Task: estimate the HSE06 result for an Y_In center in IGZO in R3m, No. 160 (modeled as ordered, uncharged defect) (remark: its small supercell probably lowers the symmetry).
Answer: radial distance R of the 3 nearest O atoms from Y 2.24 Å, stretching force constant between yttrium and each of its 3 nearest oxygen atoms 4.5 eV/Å², 4th to 6th shortest Y–O interatomic distance 2.28 Å and Y–O stretching force constant for the 4th to 6th nearest O atoms 3.2 eV/Å²

Q: What does GGA-PBEsol give for an Y_Ga center in alpha-gallia in R-3c, No. 167 (electrically neutral)?
A: The radial distance R of the 3 nearest O atoms from Y is 2.11 Å, the stretching force constant between yttrium and each of its 3 nearest oxygen atoms is 10.9 eV/Å², the 4th to 6th shortest Y–O interatomic distance is 2.29 Å and the Y–O stretching force constant for the 4th to 6th nearest O atoms is 3.5 eV/Å².